Simulation summary

With DFT-r2SCAN, we obtain for a Zn atom (bonded to 3 O; to 4 O without the defect; 2.18 Å from the defect) at an O vacancy holding one H (charge -1; as H on metal; the missing O was bonded to 1 In, 1 Ga and 2 Zn; nearest metals In at 1.7 Å, Zn at 2.1 Å, Zn at 2.2 Å, Ga at 2.6 Å and Ga at 3.5 Å) in amorphous In-Ga-Zn oxide (In:Ga:Zn = 1:1:2) (remark: such values missed their lab check; a learned potential made the glass; metals trap two of the electrons, and in HSE06 such forms are almost never as stable as charge +1; the sign means little, as η is near 1) a C_Q(⁶⁷Zn) of 16.7 MHz and a η (EFG) of 0.96.

Calculations on a single Pb atom adsorbed on Rh(100) with r2SCAN+rVV10 (remark: the program warned about an electronic state) yield a closest Rh separation at the energetically most favourable adsorption site of 2.78 Å, an elevation above the unadsorbed surface's outermost atom at the energetically lowest site of 2.03 Å, a Bader partial charge at the energetically preferred site of 0.47 e and a Hirshfeld spin moment (absolute value) of the adsorbed atom at its global-minimum adsorption site of 0.00 μB.